DFT results

Task: estimate the HSE06+D3 result for rhombohedral GeSe2 (R-3m) (temperature: 300) (remark: k-mesh untested).
Answer: average lattice thermal conductivity without isotope scattering at 300 K from the Boltzmann transport equation using HSE06 6.04 W/(m K)